DFT results

clean W(110), reaction [C5H7O2]* + Hf(MeCp)2Me2 → Me* + [C5H7O2]Hf(MeCp)2Me* (Hf(MeCp)2Me2 = dimethylbis(methylcyclopentadienyl)hafnium) at a full inhibitor layer of acetylacetone (enol) (bound by Hacac → C5H7O2* + ½ H2; 2.7 per nm²), supercell area of 1.48 nm² | r²SCAN+rVV10 (remark: an unconfirmed saddle) | qB(reacting W, TS) from Bader charge analysis 0.17 e | qB(reacting O, TS) from Bader charge analysis -1.25 e | qB(reacting Hf, TS) from Bader charge analysis 2.20 e | qB(reacting C, TS) from Bader charge analysis -0.49 e